First-principles data

crystal, space group, method, V/N [Å^3/atom]
Ba2Ag3ZnBi4, P-4m2, r2SCAN+rVV10, 28.7